Calculated properties

When a neutral Nb monovacancy (next to 8 Nb) in cubic Nb3V (Fm-3m, #225) (32-atom simulation cell, V-rich chemical potentials) is calculated with PET-MAD-S 1.6 (machine-learned potential), the formation energy is 2.2 eV.

When a neutral Sr vacancy in SrFeRhAs2 (I-4m2) (25-atom cell, from the pure elements) is calculated with PET-OMat-S (machine-learned potential), the formation energy is 2.3 eV.